Calculated properties

* α-cristobalite SiO₂(101) surface with 4.9 single silanol groups/nm², reaction O-Ti(OMe)3* + H2O → O-Ti(OH)(OMe)2* + MeOH (co-reactant's ligand exchange; following O-H* + Ti(OMe)4 → O-Ti(OMe)3* + MeOH; the grafted Ti is bonded to one O and one OH of the surface), 1.63 nm² cell: transition-state theory on HSE06-D3(BJ)//r2SCAN+rVV10 with a CCSD(T) cluster correction (remark: r2SCAN+rVV10 missed its lab check on barriers; the products lie above the transition state) log10 of the pseudo-first-order rate constant (s⁻¹) for reaction of a free site with the gas at 1 Torr and 200 °C 4.5, log10 of the pseudo-first-order rate constant (s⁻¹) for reaction of a free site with the gas at 1 Torr and 300 °C 4.0, log10 of the pseudo-first-order rate constant (s⁻¹) for reaction of a free site with the gas at 1 Torr and 400 °C 3.6, lg(k/s⁻¹) for passage over the barrier from the adsorbed state at 100 °C 7.3, lg(k/s⁻¹) for passage over the barrier from the adsorbed state at 200 °C 8.3, lg(k/s⁻¹) for passage over the barrier from the adsorbed state at 300 °C 8.9
* ferroelectric orthorhombic hafnium oxide, Al_Hf–Y_Hf, charge -1, spin 1/2, about C1 symmetry, nucleus: Al with 6 O at 1.90 to 2.04 Å, part of the defect, 1.9 Å from the atom with the most spin: HSE06 (remark: this charge is never the stable one; the electron may be partly the host's own; the isotropic part lacks core polarization) smallest-magnitude principal value of the ²⁷Al hyperfine tensor -28.5 MHz, intermediate-magnitude principal component of A(²⁷Al) -31.0 MHz, aluminum-27 A-tensor principal value with the largest magnitude -31.5 MHz
* Ru (Fm-3m), under a constant hydrostatic pressure of 8 GPa, in shear on (111) along [11-2], other stresses relaxed, stress and strain counted from the hydrostatic state: r²SCAN (remark: not checked against measurements; in r2SCAN an instability sets in before the peak) ideal shear strength (first maximum of the true stress) 25.4 GPa, engineering shear strain at peak shear stress 21 %